Formula; Symmetry; Theory; Result
layered LiFeO2; -; HSE06 hybrid DFT; calculated bandgap energy 2.79 eV
Sr2NiF6; P42/mnm; r2SCAN+U; "minimum nickel–fluorine bond distance d_min 2.03 Å; minimum strontium–fluorine bond distance d_min 2.38 Å"
BaPd2Sn; Pmmn; r2SCAN meta-GGA; "5p-projected electron count per Ba site in the occupied bands 6.0; occupied Ba 5p band centre relative to E_F -14.04 eV; 4d-projected electron count per Pd site in the occupied bands 9.5; occupied Pd 4d band centre relative to E_F -3.05 eV; 5s-projected electron count per Sn site in the occupied bands 1.5; occupied Sn 5s band centre relative to E_F -7.78 eV"
AlTa3S6; P63/mcm; r2SCAN meta-GGA; "real part of the dielectric function at 633 nm 13; optical dielectric constant (imaginary part, 633 nm) 9.8"